DFT results

r2SCAN predicts that monoclinic NaHfO(AsO₄) in C2/c has a heat of formation of -2.47 eV per atom.

r2SCAN predicts that the (001) surface of tetragonal Er₄WN₄ in P4/nmm has a surface energy of 1.26 J/m2.

r²SCAN+rVV10 gives SrThSb in I4/mmm a heat of formation of -0.90 eV per atom.

r2SCAN predicts that monoclinic Bi₂₅VO₄₀ in C2 has a magnetic moment of 0.00 μB/atom.

r2SCAN predicts that the (201) surface of Hf3O in Cmmm has a WF of 3.68 eV.

r2SCAN gives orthorhombic Ti₂IrO₆ in Pmma a compression modulus of 245 GPa.

r²SCAN+U gives TlAl7Cr7GeSb8O48 in Cmm2 a volume of 10.2 Å^3/atom.

r2SCAN gives triclinic CaPm₃₁N₃₁S in P1̄ (remark: 4f moments left out) a magnetic moment of 0.00 μB/atom.

r2SCAN gives the (010) surface of orthorhombic ScInAl₂O₆ in Pna2₁ a surface energy of 1.46 J/m2.

PBEsol, at the ground state's structure gives orthorhombic LaSI in Pbca an estimated depth of the Ce³⁺ 5d level below the conduction band edge of 0.05 eV.

r²SCAN+rVV10 predicts that monoclinic Ni₂Pd₄AgAu₃ in C2/m has a G-modulus of 47 GPa and a Young modulus of 130 GPa.

r2SCAN predicts that the (202̄1) surface of hexagonal ReIr₃ in P6₃/mmc has a surface energy of 2.96 J/m2.